| crystal | symmetry | system | theory | result |
|---|---|---|---|---|
| ordered Mg₀.₅Hg₀.₅S | P4̄m2 | at 1 GPa | GGA-PBEsol | a-axis length 4.096 Å; c 5.607 Å; mass density 5.101 g/cm³; average nearest-neighbor distance 2.458 Å; distance from magnesium to the closest atom in its first coordination shell 2.433 Å; longest Mg bond length in the first coordination shell 2.433 Å |
| Zn₃Au₄Sc | P4/mmm | - | N12 | calculated VBM–CBM gap 0.0 eV |